Relaxed structures from a DFT study of interstitial H near the interface of amorphous HfO2 on monolayer WS2

They can include metastable forms and reference structures, such as a clean host or a free molecule. Learned potentials proposed many of the starting structures, and made any amorphous part.

A periodic cell (H9Hf46O96S32W16, net moment 1 μB), relaxed in r2SCAN+rVV10:
199
Lattice="12.6808 0 0 0 10.9819 0 0 0 19.6542" pbc="T T T"
S 7.641 1.405 1.448
S 1.357 1.383 1.528
S 4.505 1.392 1.539
S 6.091 4.128 1.521
S 9.288 4.107 1.514
S 12.456 4.107 1.52
S 10.87 6.845 1.471
S 1.366 6.864 1.51
S 7.685 6.882 1.495
S 2.96 9.634 1.522
S 6.107 9.644 1.541
S 12.49 9.62 1.484
S 9.305 9.656 1.522
S 10.86 1.368 1.557
S 2.93 4.123 1.552
S 4.504 6.898 1.55
W 10.927 8.668 3.033
W 12.48 0.43 3.083
W 2.924 0.473 3.104
W 6.12 0.498 3.094
W 9.161 0.536 3.074
W 1.348 3.205 3.111
W 4.518 3.219 3.104
W 7.68 3.198 3.069
W 10.866 3.218 3.096
W 2.937 5.957 3.1
W 6.11 5.968 3.078
W 9.272 5.958 3.05
W 12.447 5.952 3.065
W 1.37 8.696 3.066
W 4.531 8.724 3.102
W 7.695 8.709 3.063
S 10.828 1.358 4.64
S 6.119 4.143 4.643
S 9.268 4.14 4.638
S 1.351 6.871 4.645
S 7.706 6.887 4.623
S 10.85 6.862 4.607
S 9.314 9.612 4.567
S 12.474 9.582 4.615
S 1.33 1.367 4.664
S 4.518 1.387 4.666
S 7.648 1.426 4.706
S 2.942 4.134 4.676
S 12.443 4.143 4.653
S 4.536 6.88 4.654
S 2.937 9.612 4.658
S 6.133 9.629 4.66
H 8.991 10.12 6.66
H 11.357 7.464 6.856
H 8.96 3.389 7.107
O 2.503 2.105 7.287
O 11.89 10.698 7.284
O 12.018 2.612 7.385
H 6.257 5.46 7.379
O 12.172 7.555 7.37
O 9.131 10.768 7.365
Hf 10.687 1.218 7.5
O 6.673 6.323 7.544
O 1.594 4.787 7.654
O 3.636 6.612 7.724
O 5.307 3.884 7.812
O 4.291 9.815 7.821
O 8.92 2.835 7.909
O 1.894 9.811 7.988
Hf 3.083 0.554 8.337
O 5.16 1.106 8.278
Hf 3.581 4.712 8.334
O 11.016 5.053 8.286
Hf 1.005 2.882 8.37
Hf 12.638 9.324 8.409
O 7.558 8.974 8.48
Hf 6.579 2.595 8.621
Hf 0.115 5.865 8.573
Hf 3.238 8.252 8.643
Hf 5.965 10.2 8.833
O 1.293 7.541 9.101
Hf 7.2 7.052 9.237
O 7.48 0.674 9.262
O 1.023 1.132 9.316
O 10.413 0.758 9.427
O 9.117 6.472 9.403
O 10.705 8.861 9.433
Hf 9.1 10.061 9.397
O 7.508 4.437 9.515
Hf 9.644 4.445 9.532
O 5.301 8.112 9.577
O 2.938 3.214 9.661
O 0.523 4.28 9.899
O 3.152 0.216 10.349
O 3.784 5.505 10.253
O 0.423 9.733 10.375
O 5.97 2.579 10.509
O 12.184 6.563 10.473
O 11.072 3.21 10.572
O 3.062 8.316 10.771
O 5.752 10.568 10.776
O 8.427 8.545 10.872
Hf 10.199 7.369 10.953
O 8.498 2.655 11.084
O 6.503 6.235 11.1
Hf 1.146 0.547 11.206
Hf 0.856 7.976 11.198
Hf 10.278 1.582 11.318
Hf 4.623 7.03 11.303
O 8.858 10.929 11.318
Hf 7.082 1.031 11.38
O 10.224 5.352 11.358
Hf 2.986 3.987 11.524
Hf 6.931 4.223 11.473
Hf 12.178 4.682 11.645
Hf 4.003 10.203 11.881
O 1.512 5.38 11.997
O 1.798 2.302 12.137
O 12.011 0.79 12.204
O 11.626 8.276 12.154
O 4.974 4.092 12.403
O 5.221 8.627 12.531
O 2.04 10.234 12.502
Hf 8.238 9.291 12.79
H 5.784 2.837 12.903
O 9.264 7.386 13.011
O 1.541 7.869 13.043
O 4.531 0.614 13.107
O 6.689 2.413 13.053
O 8.175 4.634 13.064
O 3.791 6.499 13.127
O 7.136 10.911 13.199
O 9.765 1.693 13.314
O 12.287 3.583 13.384
O 9.932 9.831 13.538
O 2.802 4.021 13.739
O 12.189 6.157 13.671
Hf 1.791 6.068 14.008
Hf 11.164 0.365 14.149
Hf 11.041 7.938 14.088
Hf 1.32 2.597 14.171
O 6.026 5.958 14.232
Hf 8.565 3.013 14.36
Hf 8.053 6.28 14.422
Hf 5.022 7.743 14.376
O 7.181 8.307 14.429
Hf 1.593 9.441 14.407
Hf 5.88 0.797 14.544
Hf 4.642 4.498 14.542
O 12.238 9.593 14.556
O 1.703 0.535 14.688
O 3.537 9.068 14.878
O 4.815 2.482 15.162
Hf 11.573 4.779 15.195
O 9.994 6.151 15.153
O 0.947 4.562 15.347
O 12.428 1.768 15.364
O 1.321 7.528 15.394
O 7.518 1.759 15.539
O 10.171 3.275 15.492
O 7.787 4.518 15.536
O 3.435 5.883 15.502
O 5.677 10.214 15.712
O 10.178 0.54 15.824
O 9.941 8.684 15.886
O 2.265 2.586 16.13
O 5.23 7.755 16.409
O 11.977 6.52 16.456
O 7.864 6.905 16.498
O 5.276 4.51 16.616
Hf 1.281 0.708 16.736
Hf 7.074 8.84 16.673
O 1.634 9.658 16.668
Hf 3.881 9.486 16.896
Hf 11.228 2.068 17.079
Hf 4.224 2.446 17.122
Hf 10.165 7.096 17.144
O 8.069 10.504 17.122
O 11.829 4.066 17.174
O 3.34 0.516 17.312
Hf 1.227 3.975 17.324
Hf 0.814 7.718 17.278
O 12.068 0.108 17.413
Hf 7.209 5.054 17.375
Hf 10.251 10.168 17.369
Hf 7.743 1.522 17.539
Hf 3.804 5.998 17.493
O 3.043 7.906 17.846
O 5.796 1.544 17.901
O 1.626 5.915 17.862
O 0.546 2.195 18.03
O 11.585 8.455 17.952
O 7.842 3.406 18.135
O 3.25 3.996 18.063
O 9.741 1.23 18.208
O 5.64 9.39 18.188
O 9.159 5.64 18.251
O 8.919 8.505 18.26
O 5.678 6.044 18.544
H 5.832 10.209 18.667
H 9.531 4.903 18.753
H 5.833 6.7 19.236
H 8.831 8.427 19.219

A periodic cell (H9Hf46O96S32W16, charge -1), relaxed in r2SCAN+rVV10:
199
Lattice="12.6808 0 0 0 10.9819 0 0 0 19.6542" pbc="T T T"
S 7.584 1.37 1.311
S 1.292 1.369 1.522
S 4.452 1.373 1.536
S 2.866 4.105 1.546
S 6.052 4.107 1.524
S 9.214 4.095 1.522
S 12.383 4.091 1.525
S 1.297 6.846 1.511
S 10.807 6.838 1.468
S 4.439 6.881 1.532
S 7.629 6.886 1.485
S 2.889 9.616 1.513
S 6.039 9.645 1.538
S 12.428 9.603 1.485
S 9.245 9.671 1.53
S 10.784 1.348 1.57
W 10.868 8.658 3.037
W 2.856 0.447 3.096
W 12.423 0.408 3.083
W 6.134 0.53 3.079
W 9.021 0.581 3.069
W 7.627 3.068 3.06
W 1.284 3.191 3.109
W 4.46 3.205 3.093
W 10.798 3.201 3.102
W 2.879 5.94 3.093
W 12.379 5.937 3.069
W 6.06 5.979 3.063
W 9.203 5.974 3.051
W 1.308 8.68 3.066
W 4.45 8.704 3.091
W 7.631 8.706 3.054
S 10.752 1.33 4.644
S 4.471 1.368 4.644
S 6.08 4.123 4.614
S 9.179 4.122 4.631
S 1.292 6.851 4.64
S 4.478 6.864 4.645
S 7.639 6.895 4.618
S 10.785 6.856 4.62
S 6.064 9.636 4.641
S 9.24 9.634 4.551
S 12.415 9.566 4.618
S 1.27 1.352 4.658
S 2.89 4.117 4.67
S 12.375 4.127 4.655
S 2.875 9.596 4.654
S 7.579 1.408 4.814
H 8.968 10.084 6.656
H 11.433 7.426 6.796
H 8.94 3.37 7.117
O 2.444 2.011 7.243
O 11.925 10.667 7.328
O 12.031 2.564 7.385
H 6.302 5.431 7.365
O 12.19 7.508 7.399
O 9.163 10.698 7.38
Hf 10.697 1.172 7.464
O 6.668 6.304 7.579
O 1.591 4.75 7.711
O 3.627 6.611 7.702
O 5.343 3.866 7.822
O 4.306 9.796 7.848
O 8.912 2.847 7.941
O 1.906 9.783 8.033
Hf 3.111 0.529 8.348
O 5.174 1.093 8.3
Hf 1.025 2.826 8.344
Hf 3.626 4.721 8.301
O 11.097 4.937 8.384
O 7.565 8.93 8.522
Hf 12.654 9.291 8.462
Hf 6.607 2.57 8.649
Hf 0.123 5.858 8.572
Hf 3.247 8.238 8.666
Hf 5.993 10.18 8.848
O 1.303 7.502 9.127
O 7.501 0.656 9.264
Hf 7.198 6.977 9.288
O 10.417 0.755 9.413
O 1.042 1.117 9.351
O 9.145 6.435 9.401
Hf 9.097 10.052 9.408
O 10.715 8.856 9.464
O 3.003 3.157 9.559
Hf 9.618 4.392 9.584
O 7.49 4.465 9.57
O 5.303 8.064 9.592
O 0.754 4.212 10.117
O 3.7 5.505 10.239
O 3.179 0.185 10.354
O 12.137 6.521 10.433
O 0.462 9.671 10.428
O 6.003 2.546 10.54
O 11.148 3.222 10.597
O 3.049 8.305 10.784
O 5.816 10.527 10.791
O 8.432 8.523 10.889
O 8.58 2.695 10.986
Hf 10.194 7.364 10.96
Hf 1.159 0.49 11.226
O 6.451 6.169 11.161
Hf 0.872 7.866 11.237
Hf 10.317 1.577 11.301
Hf 2.573 4.043 11.306
Hf 4.593 7.016 11.31
O 8.876 10.933 11.337
Hf 7.098 1.033 11.449
O 10.186 5.343 11.404
Hf 6.973 4.146 11.563
Hf 12.108 4.718 11.71
Hf 4.063 10.259 11.911
O 1.394 5.641 11.988
O 1.762 2.288 12.135
O 12.027 0.763 12.196
O 11.644 8.223 12.161
H 4.894 2.981 12.414
O 4.915 3.96 12.383
O 5.19 8.62 12.537
O 2.133 10.306 12.566
Hf 8.261 9.289 12.799
O 4.673 0.79 12.961
O 9.279 7.399 13.039
O 6.95 2.42 13.051
O 8.239 4.68 13.091
O 3.804 6.463 13.136
O 1.566 7.946 13.083
O 7.139 10.862 13.231
O 9.82 1.738 13.294
O 12.309 3.626 13.405
O 9.958 9.844 13.537
O 2.716 4.115 13.642
O 12.173 6.188 13.726
Hf 1.762 6.124 14.037
Hf 11.043 7.975 14.116
Hf 11.173 0.401 14.155
Hf 1.331 2.636 14.185
O 6.023 5.928 14.206
Hf 8.555 3.022 14.361
Hf 8.061 6.295 14.444
Hf 5.022 7.739 14.375
O 7.167 8.305 14.419
Hf 1.615 9.497 14.44
Hf 5.952 0.928 14.515
Hf 4.584 4.537 14.53
O 12.256 9.631 14.55
O 1.743 0.59 14.71
O 3.567 9.107 14.878
O 4.776 2.535 15.131
O 9.997 6.2 15.198
Hf 11.563 4.823 15.259
O 12.446 1.795 15.366
O 0.941 4.616 15.382
O 1.309 7.579 15.425
O 10.208 3.294 15.505
O 3.422 5.936 15.508
O 7.522 1.813 15.618
O 7.817 4.549 15.557
O 5.697 10.329 15.697
O 10.184 0.567 15.82
O 9.936 8.727 15.899
O 2.267 2.657 16.13
O 5.248 7.814 16.392
O 11.977 6.559 16.517
O 7.857 6.951 16.512
O 5.262 4.554 16.592
Hf 7.085 8.905 16.651
O 1.648 9.712 16.676
Hf 1.288 0.762 16.753
Hf 3.91 9.556 16.888
Hf 11.226 2.113 17.08
Hf 4.224 2.51 17.119
O 8.078 10.558 17.135
O 11.83 4.109 17.219
Hf 10.16 7.151 17.181
O 3.344 0.574 17.311
Hf 0.82 7.775 17.311
O 12.076 0.156 17.412
Hf 1.23 4.03 17.353
Hf 7.213 5.093 17.38
Hf 10.252 10.222 17.383
Hf 3.805 6.051 17.509
Hf 7.721 1.556 17.644
O 3.061 7.965 17.831
O 5.764 1.632 17.934
O 1.637 5.973 17.888
O 0.562 2.242 18.037
O 11.588 8.521 17.963
O 7.852 3.454 18.149
O 3.252 4.053 18.071
O 9.758 1.274 18.209
O 5.66 9.415 18.171
O 9.149 5.684 18.263
O 8.922 8.56 18.271
O 5.676 6.078 18.534
H 9.505 4.975 18.815
H 5.856 10.148 18.771
H 8.829 8.545 19.236
H 5.834 6.675 19.277

A periodic cell (H9Hf46O96S32W16, charge +1), relaxed in r2SCAN+rVV10:
199
Lattice="12.6808 0 0 0 10.9819 0 0 0 19.6542" pbc="T T T"
S 1.294 1.414 1.514
S 4.446 1.419 1.514
S 7.618 1.416 1.489
S 10.812 1.422 1.521
S 9.227 4.142 1.504
S 12.398 4.145 1.507
S 2.868 4.152 1.535
S 6.032 4.153 1.5
S 1.3 6.9 1.495
S 4.438 6.918 1.525
S 7.621 6.902 1.48
S 10.809 6.887 1.469
S 2.886 9.664 1.502
S 6.033 9.663 1.519
S 9.22 9.674 1.494
S 12.407 9.66 1.469
W 9.212 5.989 3.04
W 1.298 8.732 3.05
W 7.623 8.731 3.045
W 10.821 8.727 3.02
W 2.87 0.501 3.085
W 6.04 0.505 3.074
W 9.205 0.508 3.057
W 12.393 0.485 3.067
W 1.288 3.236 3.095
W 4.461 3.243 3.084
W 7.626 3.246 3.055
W 10.81 3.251 3.083
W 2.874 5.989 3.083
W 6.043 5.992 3.058
W 12.393 5.987 3.054
W 4.459 8.743 3.081
S 1.27 1.394 4.639
S 4.459 1.413 4.649
S 7.624 1.423 4.631
S 10.784 1.4 4.632
S 6.055 4.17 4.627
S 9.207 4.172 4.625
S 12.387 4.179 4.643
S 1.29 6.909 4.63
S 4.47 6.906 4.636
S 7.634 6.909 4.609
S 10.791 6.906 4.59
S 2.867 9.644 4.639
S 6.057 9.649 4.639
S 9.227 9.623 4.567
S 12.392 9.621 4.596
S 2.884 4.161 4.658
H 8.993 10.073 6.693
H 11.305 7.395 6.948
H 8.987 3.375 7.134
O 2.446 1.973 7.197
O 12.059 2.536 7.313
O 11.897 10.624 7.295
H 6.312 5.404 7.395
O 12.156 7.475 7.399
O 9.141 10.75 7.364
Hf 10.718 1.159 7.531
O 6.696 6.285 7.547
O 1.603 4.734 7.677
O 3.634 6.601 7.66
O 5.351 3.853 7.788
O 4.31 9.779 7.82
O 8.931 2.803 7.921
O 1.905 9.764 7.998
Hf 3.114 0.506 8.33
O 5.185 1.074 8.264
Hf 1.041 2.807 8.31
Hf 3.635 4.714 8.287
O 11.098 4.905 8.369
O 7.577 8.924 8.493
Hf 12.655 9.265 8.452
Hf 0.131 5.822 8.577
Hf 3.249 8.219 8.641
Hf 6.607 2.557 8.651
Hf 5.994 10.162 8.837
O 1.303 7.486 9.094
O 7.506 0.646 9.258
O 1.03 1.101 9.322
Hf 7.207 6.969 9.269
O 10.454 0.719 9.441
O 9.149 6.418 9.39
O 10.708 8.838 9.441
Hf 9.095 10.038 9.415
O 3 3.136 9.522
O 7.496 4.438 9.547
Hf 9.625 4.378 9.592
O 5.309 8.052 9.566
O 0.756 4.202 10.083
O 3.704 5.489 10.213
O 3.171 0.167 10.332
O 12.144 6.506 10.426
O 0.459 9.653 10.406
O 5.994 2.532 10.525
O 11.157 3.2 10.591
O 3.051 8.287 10.759
O 5.809 10.516 10.773
Hf 10.2 7.347 10.949
O 8.433 8.512 10.869
O 8.585 2.683 10.98
O 6.453 6.154 11.131
Hf 1.152 0.477 11.206
Hf 0.878 7.852 11.22
Hf 10.323 1.567 11.32
Hf 2.583 4.018 11.285
Hf 4.595 7.002 11.291
O 8.88 10.92 11.331
Hf 7.097 1.019 11.434
O 10.196 5.326 11.394
Hf 6.967 4.135 11.545
Hf 12.12 4.697 11.704
Hf 4.054 10.239 11.889
O 1.406 5.609 11.97
O 1.755 2.276 12.11
O 11.648 8.213 12.148
O 12.032 0.742 12.204
H 4.892 2.967 12.389
O 4.907 3.946 12.36
O 5.186 8.602 12.518
O 2.123 10.287 12.544
Hf 8.265 9.276 12.784
O 4.656 0.78 12.935
O 6.944 2.413 13.028
O 9.28 7.385 13.021
O 8.238 4.675 13.068
O 3.809 6.441 13.118
O 1.57 7.921 13.065
O 7.133 10.845 13.206
O 9.823 1.717 13.299
O 12.306 3.598 13.398
O 9.96 9.828 13.534
O 2.723 4.087 13.63
O 12.178 6.161 13.701
Hf 1.768 6.097 14.017
Hf 11.05 7.953 14.095
Hf 11.178 0.374 14.159
Hf 1.337 2.611 14.171
O 6.025 5.907 14.197
Hf 8.564 3.023 14.32
Hf 8.061 6.282 14.428
Hf 5.02 7.718 14.354
O 7.168 8.293 14.402
Hf 1.617 9.475 14.42
Hf 5.936 0.91 14.476
Hf 4.588 4.511 14.515
O 12.258 9.604 14.555
O 1.747 0.566 14.701
O 3.57 9.089 14.858
O 4.783 2.516 15.132
Hf 11.568 4.797 15.239
O 9.999 6.181 15.176
O 12.453 1.77 15.368
O 0.946 4.587 15.366
O 1.327 7.553 15.407
O 10.203 3.274 15.503
O 7.824 4.531 15.546
O 3.428 5.907 15.494
O 7.525 1.8 15.558
O 5.704 10.319 15.672
O 10.181 0.552 15.828
O 9.929 8.717 15.896
O 2.281 2.628 16.124
O 5.252 7.803 16.38
O 11.983 6.542 16.484
O 7.851 6.938 16.497
O 5.268 4.53 16.598
Hf 7.084 8.899 16.607
Hf 1.294 0.737 16.744
O 1.653 9.688 16.666
Hf 3.907 9.526 16.866
Hf 11.233 2.095 17.072
Hf 4.239 2.471 17.116
Hf 10.164 7.126 17.148
O 11.837 4.09 17.211
O 8.077 10.539 17.161
O 3.352 0.549 17.317
Hf 1.239 4.002 17.334
Hf 0.825 7.748 17.285
O 12.075 0.136 17.425
Hf 7.204 5.08 17.357
Hf 10.258 10.195 17.377
Hf 7.751 1.563 17.537
Hf 3.805 6.02 17.488
O 3.072 7.938 17.83
O 5.804 1.578 17.932
O 1.642 5.944 17.882
O 0.57 2.221 18.039
O 11.595 8.488 17.959
O 3.264 4.015 18.073
O 9.748 1.278 18.218
O 7.82 3.445 18.171
O 5.663 9.446 18.151
O 9.157 5.666 18.252
O 8.934 8.525 18.267
O 5.673 6.096 18.536
H 5.854 10.308 18.551
H 9.534 4.891 18.685
H 5.847 6.866 19.091
H 8.801 8.382 19.21

A periodic cell (H9Hf46O96S32W16, charge +1), relaxed in r2SCAN+rVV10:
199
Lattice="12.6808 0 0 0 10.9819 0 0 0 19.6542" pbc="T T T"
S 1.349 1.393 1.512
S 4.497 1.399 1.518
S 7.665 1.394 1.486
S 10.864 1.4 1.513
S 2.922 4.133 1.538
S 6.081 4.134 1.502
S 9.278 4.121 1.498
S 12.453 4.125 1.503
S 1.355 6.879 1.498
S 4.489 6.898 1.532
S 7.669 6.88 1.48
S 10.861 6.866 1.465
S 2.94 9.642 1.506
S 6.084 9.64 1.521
S 9.272 9.65 1.49
S 12.462 9.637 1.467
W 9.263 5.968 3.035
W 7.676 8.71 3.046
W 10.874 8.705 3.016
W 2.921 0.48 3.087
W 6.091 0.484 3.075
W 9.257 0.487 3.051
W 12.444 0.464 3.063
W 1.34 3.215 3.094
W 4.513 3.223 3.088
W 7.678 3.225 3.051
W 10.861 3.229 3.076
W 2.925 5.968 3.089
W 6.095 5.971 3.062
W 12.445 5.965 3.052
W 1.35 8.711 3.052
W 4.511 8.722 3.086
S 1.318 1.373 4.637
S 7.678 1.402 4.627
S 10.834 1.38 4.625
S 6.11 4.147 4.628
S 9.261 4.15 4.619
S 12.436 4.156 4.639
S 1.338 6.888 4.632
S 4.523 6.885 4.643
S 7.69 6.887 4.609
S 10.841 6.884 4.585
S 2.917 9.623 4.643
S 6.112 9.629 4.642
S 9.282 9.603 4.564
S 12.443 9.602 4.595
S 4.511 1.391 4.652
S 2.934 4.139 4.662
H 8.995 10.066 6.69
H 11.3 7.392 6.943
H 8.98 3.371 7.131
O 2.441 1.975 7.2
O 12.051 2.533 7.314
O 11.885 10.617 7.289
H 6.303 5.403 7.39
O 12.15 7.473 7.397
O 9.129 10.748 7.359
Hf 10.71 1.155 7.528
O 6.687 6.284 7.541
O 1.593 4.731 7.674
O 3.624 6.598 7.655
O 5.341 3.85 7.785
O 4.301 9.777 7.818
O 8.922 2.8 7.917
O 1.896 9.761 7.995
Hf 3.105 0.503 8.329
O 5.176 1.071 8.262
Hf 1.032 2.805 8.311
Hf 3.625 4.71 8.283
O 11.089 4.904 8.366
Hf 12.646 9.263 8.449
O 7.568 8.921 8.491
Hf 6.597 2.554 8.647
Hf 0.122 5.819 8.575
Hf 3.24 8.215 8.638
Hf 5.985 10.159 8.834
O 1.294 7.484 9.092
O 7.497 0.644 9.255
O 1.02 1.096 9.319
Hf 7.197 6.966 9.265
O 10.445 0.716 9.438
O 9.139 6.415 9.388
O 10.699 8.835 9.438
Hf 9.085 10.035 9.412
O 2.991 3.135 9.523
O 7.486 4.435 9.543
Hf 9.616 4.375 9.588
O 5.3 8.049 9.562
O 0.746 4.201 10.08
O 3.693 5.489 10.209
O 3.161 0.167 10.33
O 12.134 6.504 10.423
O 0.449 9.651 10.404
O 5.984 2.53 10.522
O 11.147 3.197 10.588
O 3.042 8.286 10.756
O 5.799 10.513 10.771
Hf 10.189 7.345 10.947
O 8.423 8.509 10.867
O 8.574 2.68 10.977
O 6.442 6.151 11.128
Hf 1.141 0.475 11.204
Hf 0.868 7.85 11.218
Hf 10.313 1.564 11.317
Hf 2.575 4.018 11.284
Hf 4.585 7 11.288
O 8.87 10.917 11.328
Hf 7.087 1.017 11.431
O 10.186 5.323 11.391
Hf 6.957 4.132 11.541
Hf 12.11 4.694 11.701
Hf 4.043 10.236 11.887
O 1.395 5.606 11.968
O 1.743 2.275 12.108
O 11.637 8.21 12.146
O 12.021 0.74 12.202
H 4.88 2.963 12.384
O 4.893 3.942 12.354
O 5.176 8.599 12.516
O 2.112 10.285 12.541
Hf 8.254 9.273 12.782
O 4.644 0.777 12.933
O 6.932 2.411 13.024
O 9.269 7.382 13.018
O 8.228 4.672 13.065
O 3.797 6.438 13.113
O 1.559 7.919 13.062
O 7.122 10.843 13.204
O 9.812 1.714 13.296
O 12.294 3.596 13.396
O 9.948 9.825 13.531
O 2.712 4.084 13.629
O 12.166 6.159 13.699
Hf 1.757 6.095 14.015
Hf 11.038 7.95 14.092
Hf 11.166 0.371 14.158
Hf 1.324 2.609 14.169
O 6.013 5.903 14.192
Hf 8.553 3.02 14.317
Hf 8.049 6.279 14.424
Hf 5.008 7.715 14.352
O 7.156 8.29 14.399
Hf 1.606 9.473 14.418
Hf 5.925 0.907 14.473
Hf 4.577 4.507 14.511
O 12.246 9.601 14.553
O 1.734 0.564 14.699
O 3.559 9.086 14.856
O 4.771 2.513 15.129
Hf 11.556 4.795 15.236
O 9.987 6.178 15.173
O 12.44 1.768 15.366
O 0.934 4.585 15.364
O 1.315 7.551 15.405
O 10.19 3.271 15.5
O 7.811 4.527 15.542
O 3.418 5.906 15.489
O 7.513 1.798 15.555
O 5.692 10.318 15.672
O 10.169 0.55 15.826
O 9.913 8.715 15.893
O 2.268 2.626 16.122
O 5.242 7.8 16.377
O 11.97 6.542 16.48
O 7.839 6.933 16.492
O 5.256 4.527 16.595
Hf 7.074 8.895 16.605
Hf 1.282 0.735 16.742
O 1.641 9.685 16.664
Hf 3.897 9.524 16.864
Hf 11.221 2.092 17.07
Hf 4.227 2.469 17.113
Hf 10.149 7.124 17.145
O 11.824 4.088 17.208
O 8.065 10.537 17.157
O 3.34 0.547 17.315
Hf 1.226 3.999 17.332
Hf 0.811 7.746 17.282
O 12.063 0.133 17.421
Hf 7.193 5.076 17.354
Hf 10.244 10.193 17.376
Hf 7.739 1.561 17.535
Hf 3.793 6.018 17.483
O 3.061 7.935 17.828
O 5.793 1.58 17.93
O 1.629 5.943 17.878
O 0.557 2.218 18.037
O 11.579 8.486 17.957
O 3.251 4.014 18.07
O 9.737 1.274 18.216
O 7.813 3.443 18.167
O 5.651 9.439 18.151
O 9.145 5.665 18.251
O 8.913 8.522 18.261
O 5.663 6.093 18.531
H 5.845 10.298 18.558
H 9.521 4.891 18.685
H 5.835 6.868 19.079
H 8.775 8.374 19.203
